Simulation summary

compound  space group  functional  density of states within about 0.2 eV of the Fermi level [states/eV per atom]  Drude plasma energy (mean over directions) [eV]  resistivity times mean free path, ρλ (mean over directions) [10⁻¹⁶ Ω m²]
cubic Zr4N  No. 221  r2SCAN meta-GGA  0.841  4.446  10.79